Simulation summary

[DFT-r2SCAN] initially clean Ge(100)-p(2×2) (asymmetric dimers) with 1.6 HCl/nm² added, recoil ejection of Cl from the surface, kick along the outward normal to the Cl atom, which has 1 Cl-Ge bond to the surface and is outermost, 1.28 nm² cell at 0 K: length of the Cl-Ge bond anchoring it to the surface prior to recoil = 2.19 Å, Bader effective charge of the struck chlorine atom before momentum transfer = -0.54 e